Calculations on CoBeSi (Pnma, No. 62) with DFT-r2SCAN yield a volumetric mass density of 4.85 g/cm3, a decomposition energy (negative if stable) of 233 meV atom⁻¹, a cohesive energy (E_coh) of 4.52 eV/atom and a DOS at EF of 0.30 per eV per atom.
Calculations on R-Nb2O5 with DFT-r2SCAN yield a volumetric mass density of 4.50 g/cm3, a decomposition energy (negative if stable) of 8 meV atom⁻¹ and a cohesive energy (E_coh) of 6.75 eV/atom. Experimentally, Nb2O5 (phase not stated) has a density of 4.55 g/cm³ and a cohesive energy of 6.85 eV per atom (atomization enthalpy at 298 K, from measured heats, thermochemical cycle).
Calculations on SrSe15O31 (Pm, No. 6) with r2SCAN+rVV10 yield a volumetric mass density of 4.38 g/cm3, a decomposition energy (negative if stable) of 28 meV atom⁻¹ and a cohesive energy (E_coh) of 3.66 eV/atom.
Calculations on Mn8Ir9Ga2 (P4mm, No. 99) with DFT-r2SCAN yield a volumetric mass density of 14.23 g/cm3, a cohesive energy (E_coh) of 5.44 eV/atom and a DOS at EF of 0.511 per eV per atom.
With DFT-r2SCAN, we obtain for MoReB (Fmmm, No. 69) a volumetric mass density of 13.78 g/cm3, a cohesive energy (E_coh) of 6.76 eV/atom and a DOS at EF of 0.56 per eV per atom.
With DFT-r2SCAN, we obtain for RaIn2Po4 (Fddd, No. 70) a volumetric mass density of 7.02 g/cm3, a decomposition energy (negative if stable) of 8 meV atom⁻¹ and a cohesive energy (E_coh) of 2.90 eV/atom.
Calculations on LiIO4 (P2/c, No. 13) with rev-vdW-DF2 yield a volumetric mass density of 4.83 g/cm3 and a decomposition energy (negative if stable) of 121 meV atom⁻¹.
Calculations on CrB2O4 (I-4, No. 82) with r2SCAN+U yield a volumetric mass density of 3.77 g/cm3 and a decomposition energy (negative if stable) of 111 meV atom⁻¹.
Calculations on Se3I2Br2 (P-1) with r2SCAN+rVV10 yield a volumetric mass density of 4.43 g/cm3, a decomposition energy (negative if stable) of 42 meV atom⁻¹ and a cohesive energy (E_coh) of 2.01 eV/atom.
Calculations on BaRu2O6 (F222, No. 22) with r2SCAN+rVV10 yield a volumetric mass density of 5.94 g/cm3, a decomposition energy (negative if stable) of 52 meV atom⁻¹ and a cohesive energy (E_coh) of 5.27 eV/atom.
Calculations on U2Au2Bi (I4/mmm, No. 139) with DFT-PBE yield a volumetric mass density of 14.51 g/cm3, a decomposition energy (negative if stable) of 148 meV atom⁻¹, a cohesive energy (E_coh) of 4.28 eV/atom and a DOS at EF of 1.88 per eV per atom.
With DFT-r2SCAN, we obtain for PdBi2 (I4/mmm, No. 139) a volumetric mass density of 11.50 g/cm3, a cohesive energy (E_coh) of 3.04 eV/atom and a DOS at EF of 0.43 per eV per atom. Experiment gives it a density of 11.87 g/cm³ (β, X-ray density).